Crystal  Symmetry  System  Method  Remark  Workfunction [eV]
(110)-oriented V2Sn surface  I4/mmm, tetragonal  11.4 Å slab  DFT (PBEsol)  -  4.57
(001)-oriented NbCo surface  Pnma, orthorhombic  10.0 Å slab  DFT-LDA  -  3.89
MnCo4  I4/m  (110) surface, 7.7 Å film  r²SCAN+rVV10  -  4.60
(100)-oriented Zn2Ga2Al3 surface  C2/m, monoclinic  5.7 Å slab  r²SCAN+SOC  -  4.25
(110)-oriented FeCoSb4 surface  P2/m, monoclinic  8.4 Å slab  HSE06 hybrid DFT  doubtful  4.58
SrCaAuAg  -  (110) film, about 8 Å thick, with Cu for the outermost Ag  PBEsol+D3(BJ)  -  2.69
(100)-oriented W5Mo7 surface  C2/m, monoclinic  13.3 Å slab  DFT (PBEsol)  -  4.75
(0001)-oriented Li2ZnSi surface  P63/mmc, hexagonal  16.3 Å slab  DFT (PBEsol)  doubtful  2.31